Computed values

| Compound | Symmetry | System | Theory | Remark | Result |
|---|---|---|---|---|---|
| gaseous BiH2Me | - | - | PBE0-D3(BJ) | - | dipole moment 0.93 D; highest occupied molecular orbital eigenvalue, ε_HOMO -7.19 eV; computed HOMO-LUMO separation 6.60 eV; ZPE correction to the electronic energy 126.9 kJ mol⁻¹; absolute entropy at 298 K (standard state) 294 J/(mol K); harmonic wavenumber of the strongest infrared band 1815 cm-1 |
| an isolated pair of neutral Mg and Cu atoms | - | lowest electronic state found, head-on collision, by centre-of-mass energy | scalar-relativistic PBE0 | not checked against measurements | classical turning point at 1000 eV 0.4399 Å; classical turning point at 3000 eV 0.2908 Å |
| amorphous phase of InGaZnO4 (3 K/ps quench) | - | O atom (bonded to 1 In, 1 Ga and 1 Zn; 3.07 Å from the defect) at an O vacancy holding one H (charge +1; as H on metal; the missing O was bonded to 3 In; nearest metals In at 2.1 Å, In at 2.1 Å, In at 2.2 Å, Zn at 2.9 Å and Ga at 3.4 Å) | DFT-r2SCAN | such values missed their lab check; a learned potential made the glass | ¹⁷O quadrupole coupling constant (C_Q) 4.66 MHz; EFG asymmetry parameter η 0.46 |
| D019 MoRh3 | P63/mmc, #194 | - | PBEsol + Boltzmann transport | the same calculation in r2SCAN missed its lab check | phonon-limited electrical resistivity along a at 673 K 40.4 μΩ·cm; c-axis phonon-limited resistivity at 673 K 39.7 μΩ·cm; direction-averaged phonon-limited resistivity at 673 K 40.2 μΩ·cm |